DFT results

With rev-vdW-DF2, we obtain for the reaction Ru(CO)5* → Ru(CO)4* + CO* on Ru(0001) precovered with 5.0 O per nm² (1.59 nm² cell) a breaking Ru-O bond distance at the TS of 2.70 Å, a magnitude of the TS imaginary frequency with the slab atoms held fixed of 54 cm-1, a Bader charge on the adsorbate in the transition state (net) of -1.18 e and a ZPE correction to the forward barrier of -0.01 eV.